Computed values

PBE0-D3(BJ) on r²SCAN+rVV10 geometries run on PSG with a 1:8 P:Si atomic ratio (modeled as Si₃₂P₄O₇₄), reaction P-O + HF → P-F + H-O of one molecule with one P-O bond, for cleavage of an individual 1.58 Å P–O bond chosen for a low-lying transition state, target P bearing 4 O, departing O shared by 1 P and 1 Si, bridging angle 137° (remark: barely checked against measurements; the glass is a bond-switching model; other bonds change too; probably about 0.2 eV too low, to judge by coupled cluster on molecules; the highest of 2 saddles; the H passes by way of another atom; a higher saddle may lie on the way) finished: transition-state energy relative to the gas-phase molecule and pristine glass = 0.73 eV, activation energy Ea from the lowest-energy pre-reaction state at the bond = 1.42 eV
optB88-vdW//r²SCAN+rVV10 run on clean W(110), reaction Hf(OtBu)4 → C16H35HfO4* + H* (by C-H scission; Hf(OtBu)4 = tetrakis(tert-butoxo)hafnium) at a full inhibitor layer of ethanol (bound by EtOH → C2H5O* + ½ H2; 6.7 per nm²), less one molecule per cell,, 1.48 nm² supercell (remark: not checked against measurements; an unconfirmed saddle; the inhibitors move aside, over an unknown barrier; the reference layer relaxed to a lower form) finished: transition-state level, with the zero of energy at the separated reactants = 1.15 eV, surface reaction barrier starting from the adsorbed state = 2.35 eV, ETS(inhibited) − ETS(uninhibited), each at its best site = 3.50 eV
optB88-vdW//r²SCAN+rVV10 run on clean C54-TiSi₂(001), reaction [C5H4N]* + HfCl4 → Cl* + [C5H4N]HfCl3* at a full inhibitor layer of pyridine (bound by pyridine → C5H4N* + H*; 3.8 per nm²), less one molecule per cell,, 1.57 nm² supercell (remark: not checked against measurements; the slab has a lower form; the top may be a constrained point on the way into the layer) finished: transition-state level, with the zero of energy at the separated reactants = -0.11 eV
r²SCAN+rVV10 run on clean Cu(111), reaction Zr(NMe2)4 → C8H23N4Zr* + H* (by C-H scission; Zr(NMe2)4 = tetrakis(dimethylamido)zirconium) at a full inhibitor layer of butanethiol (bound by BuSH → C4H9S* + ½ H2; 6.1 per nm²), 1.48 nm² supercell (remark: not checked against measurements; a surface atom is drawn up, over an unknown barrier; from a constrained structure, not a true saddle) finished: transition-state level, with the zero of energy at the separated reactants = 2.89 eV, surface reaction barrier starting from the adsorbed state = 3.35 eV, ETS(inhibited) − ETS(uninhibited), each at its best site = 4.10 eV
rev-vdW-DF2//r²SCAN+rVV10 run on amorphous HfO₂ with 6.7×10¹⁴ OH/cm², reaction O-H* + HfCl4 → O-HfCl3* + HCl at a full inhibitor layer of 3-hexyne (bound by hexyne + H* → C6H11*; 2.5 per nm²), less one molecule per cell,, 1.19 nm² supercell (remark: not checked against measurements; one patch of a glass that a learned potential made) finished: transition-state level, with the zero of energy at the separated reactants = -1.07 eV, surface reaction barrier starting from the adsorbed state = 0.36 eV, ETS(inhibited) − ETS(uninhibited), each at its best site = 0.24 eV, reaction energy to the adsorbed products, relative to the separated reactants = -1.57 eV, net reaction energy with reactants and products at infinite separation = -1.08 eV
r²SCAN+rVV10 run on amorphous Si₃N₄, surface groups: 4.3 NH₂/nm² + 4.3 NH/nm², reaction N-[C6H12BO2]* + MoCl5 → N-MoCl4* + [C6H12BO2]Cl at a full inhibitor layer of pinacolborane (bound by HBpin + H* → BC6H12O2* + H2; 1.7 per nm²), less one molecule per cell,, 1.16 nm² supercell (remark: not checked against measurements; its edge-sharing tetrahedra may be unusually reactive; one patch of a glass that a learned potential made; the slab has a lower form) finished: transition-state level, with the zero of energy at the separated reactants = 1.67 eV, surface reaction barrier starting from the adsorbed state = 3.30 eV, reaction energy to the adsorbed products, relative to the separated reactants = -1.13 eV, net reaction energy with reactants and products at infinite separation = -0.72 eV
optB88-vdW//r²SCAN+rVV10 run on disordered RuO₂ adlayer on Ru(0001) with surface OH coverage of 3.8 per nm² (model of native RuOx on Ru), reaction Ru(tmm)(CO)3 → Ru(tmm)(CO)2* + CO (Ru(tmm)(CO)3 = tricarbonyl(trimethylenemethane)ruthenium) at a full inhibitor layer of butanethiol (bound by BuSH + OH* → C4H9S* + H2O; 3.8 per nm²), 1.57 nm² supercell (remark: not checked against measurements; a higher saddle may lie on the way; from a constrained structure, not a true saddle; its electronic state is in doubt; one patch of a glass that a learned potential made; other bonds change too; the true top may be higher) finished: transition-state level, with the zero of energy at the separated reactants = 2.38 eV, surface reaction barrier starting from the adsorbed state = 3.17 eV, ETS(inhibited) − ETS(uninhibited), each at its best site = 2.09 eV
r²SCAN on r²SCAN+rVV10 geometries run on fluorosilicate glass (SiOF) with 7% F (modelled as Si36F8O68), reaction Si-F + HF → Si-F + HF of one molecule with one Si-F bond, at one 1.58 Å bond picked for a low transition state, with the attacked Si bonded to F at 1.58, O at 1.60, O at 1.61 and O at 1.61 Å, and the leaving F to Si at 1.58 Å, the 2nd of 2 such (remark: barely checked against measurements; the glass is a bond-switching model; probably about 0.2 eV too low, to judge by coupled cluster on molecules) finished: transition-state energy relative to the gas-phase molecule and pristine glass = 1.18 eV, activation energy Ea from the lowest-energy pre-reaction state at the bond = 1.51 eV
optB88-vdW//r²SCAN+rVV10 run on clean TiN(100), reaction RuO4 → RuO3* + O* at a full inhibitor layer of HCOOH (bound by HCOOH → CHO2* + ½ H2; 5.6 per nm²), less one molecule per cell,, 1.78 nm² supercell (remark: not checked against measurements) finished: transition-state level, with the zero of energy at the separated reactants = -3.68 eV, surface reaction barrier starting from the adsorbed state = 0.50 eV, ETS(inhibited) − ETS(uninhibited), each at its best site = 2.39 eV, reaction energy to the adsorbed products, relative to the separated reactants = -3.77 eV
r²SCAN on r²SCAN+rVV10 geometries run on amorphous SiO₂ (OH/Si = 1/6, modeled as Si₃₆O₇₅H₆), reaction Si-OH + NH3 → Si-NH2 + H2O of one molecule with one Si-OH bond, average of 3 typical bonds (remark: barely checked against measurements; the glass is a bond-switching model; probably about 0.2 eV too low, to judge by coupled cluster on molecules) finished: transition-state energy relative to the gas-phase molecule and pristine glass = 1.46 eV, activation energy Ea from the lowest-energy pre-reaction state at the bond = 1.63 eV
rev-vdW-DF2//r²SCAN+rVV10 run on clean Ru(0001), reaction AlH3(NMe3) → AlH2(NMe3)* + H* (AlH3(NMe3) = trihydrido(trimethylamine)aluminium) at a full inhibitor layer of aniline (bound by aniline → C6H6N* + ½ H2; 1.9 per nm²), 1.57 nm² supercell (remark: not checked against measurements) finished: transition-state level, with the zero of energy at the separated reactants = -3.06 eV, surface reaction barrier starting from the adsorbed state = 0.16 eV, ETS(inhibited) − ETS(uninhibited), each at its best site = 0.92 eV
optB88-vdW//r²SCAN+rVV10 run on amorphous Ta₂O₅ with 4.7×10¹⁴ OH/cm², reaction O-[C4H12NSi]* + Ru(EtCp)2 → O-Ru(EtCp)* + [C4H12NSi]EtCp (Ru(EtCp)2 = bis(ethylcyclopentadienyl)ruthenium) at a full inhibitor layer of bis(dimethylamino)dimethylsilane (bound by SiMe2(NMe2)2 + H* → SiC4H12N* + C2H7N; 3.1 per nm²), less one molecule per cell,, 1.27 nm² supercell (remark: not checked against measurements; from a constrained structure, not a true saddle; one patch of a glass that a learned potential made; the slab has a lower form) finished: transition-state level, with the zero of energy at the separated reactants = 3.90 eV, surface reaction barrier starting from the adsorbed state = 4.88 eV
optB88-vdW//r²SCAN+rVV10 run on amorphous InGaZnO₄ with 6.9×10¹⁴ OH/cm², reaction O-H* + HfCl4 → O-HfCl3* + HCl at a full inhibitor layer of butanethiol (bound by BuSH + OH* → C4H9S* + H2O; 5.2 per nm²), 1.16 nm² supercell (remark: not checked against measurements; a higher saddle may lie on the way; from a constrained structure, not a true saddle; one patch of a glass that a learned potential made; the slab has a lower form; the true top may be higher) finished: transition-state level, with the zero of energy at the separated reactants = 0.57 eV, surface reaction barrier starting from the adsorbed state = 1.08 eV, ETS(inhibited) − ETS(uninhibited), each at its best site = 2.23 eV
HSE06-D3(BJ)//r²SCAN+rVV10 run on amorphous Al₂O₃ with 7.2×10¹⁴ OH/cm², reaction MoF6 → MoF5* + F* at a full inhibitor layer of bis(dimethylamino)dimethylsilane (bound by SiMe2(NMe2)2 + H* → SiC4H12N* + C2H7N; 1.8 per nm²), 1.11 nm² supercell (remark: not checked against measurements; from a constrained structure, not a true saddle; its electronic state is in doubt; one patch of a glass that a learned potential made; other bonds change too; the slab has a lower form; the top may be a constrained point on the way into the layer) finished: transition-state level, with the zero of energy at the separated reactants = -0.15 eV, ETS(inhibited) − ETS(uninhibited), each at its best site = 1.72 eV
HSE06-D3(BJ)//r²SCAN+rVV10 run on model SiOCH: methylated a-SiO₂, 2.8 Si-CH₃ nm⁻², 1.4 OH nm⁻², reaction [C2H3O2]* + Ru(EtCp)(NC4H4) → EtCp* + [C2H3O2]Ru(NC4H4) (Ru(EtCp)(NC4H4) = (ethylcyclopentadienyl)(pyrrolyl)ruthenium) at a full inhibitor layer of acetic acid (bound by AcOH + OH* → C2H3O2* + H2O; 0.7 per nm²), 1.45 nm² supercell (remark: not checked against measurements; a higher saddle may lie on the way; from a constrained structure, not a true saddle; one patch of a glass that a learned potential made; the constraint may raise the top; the slab may have a lower form) finished: transition-state level, with the zero of energy at the separated reactants = 3.24 eV, surface reaction barrier starting from the adsorbed state = 3.99 eV
RPBE//r²SCAN+rVV10 run on Si(100)-(2×1), with one Cl on each dimer atom, etch step (*Si)GeCl3 + Cl(g) → *Si• + GeCl4(g) (Cl• breaking the last Ge-Si back bond, from the Ge side; once the site has reacted with 2 Cl2; Ge in place of the reacting Si atom), 1.18 nm² cell (remark: r2SCAN+rVV10 missed its lab check on barriers; a lower path may exist; includes the strain of a crowded layer; semilocal DFT tends to lower or remove radicals' barriers; without the halogen atom's spin-orbit coupling) finished: relative energy of the transition state, with the separated reactants as zero = 0.33 eV